* amorphous Si3N4 with 4.3 NH2 and 4.3 NH per nm², etch step (*N)2SiF2 + HF(g) + H2O(g) → (*N)SiF3 + *NH + H2O(g) (HF breaking the Si-N back bond, with H2O as the proton's relay; once the site has reacted with 1 HF), at the Si that starts bonded to F at 1.59, F at 1.61, N at 1.73 and N at 1.75 Å, whose 1.73 Å bond breaks, 1.16 nm² cell: r²SCAN+rVV10 (remark: one patch of a glass that a learned potential made; one site of one small amorphous model; the surface is metastable, as it has a lower form; so low a frequency is only rough) TS imaginary frequency (lower bound) 137 cm^-1
* gas-phase reaction TiCl3(dmae) → TiCl3 + dmae, dmae: 2-dimethylaminoethoxo: r²SCAN-D4//PBE0-D3(BJ) (remark: not checked against measurements) BDE at 298 K 416.8 kJ mol⁻¹
* first intermediate in the aqueous cleavage of the Si-O bond of Si(OPO(OH)2)(OSiH3)2-OSiH3 (a cluster model of SiO2) by water (helped by H3PO4), 3 further explicit waters, etchant at 1 mol/L, associative path; at this point: adduct: ωB97M-V/SMD//B3LYP-D4 Wiberg bond order between the central Si and the leaving O 0.72, intrinsic atomic orbital (IAO) charge on the Si center 1.88 e, charge of the departing O atom in the intrinsic atomic orbital basis -1.01 e
* In-Ga-Zn oxide (amorphous, 5:1:3 metal atomic ratio), O atom (bonded to 1 In, 1 Ga and 2 Zn; 3.41 Å from the defect) at an O vacancy holding one H (charge +1; as H on metal; the missing O was bonded to 1 Ga and 2 Zn; nearest metals Ga at 1.9 Å, Zn at 2.0 Å, Zn at 2.3 Å, In at 3.0 Å and Ga at 3.4 Å): DFT-r2SCAN (remark: such values missed their lab check; a learned potential made the glass) ¹⁷O QCC (C_Q) -4.46 MHz, ηQ 0.64
* amorphous indium-zinc oxide (1:3 In:Zn), O atom (bonded to 2 In and 2 Zn at 1.98 to 2.21 Å), defect-free, melt-quenched sample 2: r²SCAN with semicore states (remark: such values missed their lab check; a learned potential made the glass) ¹⁷O QCC (C_Q) 1.43 MHz
* polar o-ZrO2 with 6.25% of the cations replaced by Ba and 3.12% of the O sites left vacant as compensation, (001) film, +2% biaxial strain, one Zr30Ba2O62 SQS: r²SCAN+rVV10 (remark: not checked against measurements) calculated Eg (counting any defect levels) 4.04 eV
* Pca2₁ Hf0.5Zr0.5O2 with 12.5% La on cation sites and 6.25% F on anion sites, stress-free, single Hf14Zr14La4O60F4 special quasirandom structure, collective polarization reversal through the nonpolar tetragonal intermediate: r²SCAN+rVV10 (remark: the tetragonal structure is distorted) anion switching displacement relative to the cations (mean) 0.493 angstrom, effective charge per anion over the polarization reversal path -1.83 e
* an extra Bi atom in amorphous Ti42C17N41, relaxed from the largest voids, mean over sites: RPBE on r²SCAN geometries (remark: not checked against measurements; a learned potential made the glass; the glass settled further at some sites) insertion energy relative to bulk Bi 1.93 eV
* YCuSi (P63/mmc), r2SCAN structure: DFT-r2SCAN (ρ₀λ)_a, constant mean free path 24.6 ×10⁻¹⁶ Ω m², ρ₀λ product along c (constant mean free path approximation) 32.6 ×10⁻¹⁶ Ω m², resistivity × mean free path (constant MFP, based on direction-averaged conductivity) 26.8 ×10⁻¹⁶ Ω m²
* SiMe3(NEt2) adsorbed on α-cristobalite SiO2(101) with 4.9 single silanols per nm², not dissociated, surface concentration 0.61E14 cm-2: rev-vdW-DF2//r²SCAN+rVV10 (remark: the same calculation in r2SCAN+rVV10 missed its lab check) binding energy to the surface (negative if bound) -0.93 eV
* decomposition of surface-bound RuO3 to RuO2* and O* on Ru/Si-terminated CsCl-type RuSi (110): r²SCAN+rVV10//rev-vdW-DF2 (remark: the same calculation in rev-vdW-DF2 missed its lab check; the surface itself rearranges; only an estimate, as no saddle converged; a reactant or product has no intact minimum) Ea,app (from the gas-phase reactant) -4.75 eV
* CHCC(ads) → CH(ads) + C2(ads) on NbSi2(10-12) with Si termination: harmonic transition-state theory on rev-vdW-DF2 (remark: this method missed its lab check on barriers) log10(k_rev/s⁻¹) at 300 °C, per site at unit coverages 4.6